According to r2SCAN+rVV10, radium gallium iodide (RaGa2I6) (R3, No. 146) has a theoretical Eg (1L) of 3.15 eV and a theoretical energy gap of an isolated layer including spin–orbit effects of 3.05 eV.
According to HSE06, Ca2IBr3 (P-3m1, No. 164) has a theoretical Eg (1L) of 5.65 eV.
According to r2SCAN+rVV10, PdTiSe4 (P2/m) has a theoretical Eg (1L) of 0.00 eV.
At the r2SCAN+rVV10 level, intermetallic Ba2PdAl (R3m, No. 160) shows a theoretical Eg (1L) of 0.00 eV.